## C4H8N2O2S (space group P-1, no. 2)
HSE06+D3 results
remark: doubtful
hole effective mass (harmonic mean over directions): 4.533 m_e

## Co7Rh (space group P-6m2, no. 187), +1.2% biaxial strain parallel to (11-20)
r2SCAN meta-GGA results
total magnetic moment per atom: 1.69 μB per atom

## Ga5Ni2RhRu2 (space group R-3m, no. 166), ε_[0001] = -0.5%, uniaxial
r2SCAN meta-GGA results
electronic DOS in a window of about ±0.2 eV centered on the Fermi energy: 0.383 states/eV per atom
strain energy per atom: 0.250 meV/atom
uniaxial stress (tension positive): -1.199 GPa

## Ni6Pt4Co3Fe (space group Pm, no. 6)
DFT (PBEsol) results
formation energy from the elements: 0.03 eV per atom

## orthorhombic MoSrO3
PET-OMat-S (machine-learned potential) results
atomic volume: 13.3 Å3/atom

## Ga6As3P2Sb (space group Cm, no. 8), ε_[001] = +3%, uniaxial
PET-MAD-S 1.6 (machine-learned potential) results
atomic volume: 23.4 Å3/atom

## A15 V3Pt (space group Pm-3n), -2% biaxial strain in the (001) plane
DFT (PBEsol) results
electronic DOS in a window of about ±0.2 eV centered on the Fermi energy: 1.344 states/eV per atom
strain energy per atom: 17.05 meV/atom
mean biaxial stress (tension positive): -10.47 GPa

## α′-Ga2S3 (space group Cc, no. 9), shear strain of +1.12% between the [001] and [010] directions
TASK results
computed E_gap: 3.21 eV
measured: unstrained Ga2S3 (α, monoclinic, Cc): optical gap = 3.44 eV

## Pb6STe5 (space group C2/m, no. 12), +1% biaxial strain parallel to (010)
GLLB-SC results
remark: doubtful
hole effective mass (harmonic mean over directions): 0.188 m_e

## Li2Ge2S3 (space group C2/m)
HSE06 hybrid DFT results
formation energy from the elements: -0.68 eV per atom

## Pt5Co (space group C2/m, no. 12)
PET-OMat-S (machine-learned potential) results
remark: without LO-TO splitting
highest optical phonon frequency at Γ: 193 cm-1

## SnHg4Se2Te3 (space group R-3m, no. 166)
PET-OMat-S (machine-learned potential) results
remark: without LO-TO splitting
highest optical phonon frequency at Γ: 124 cm-1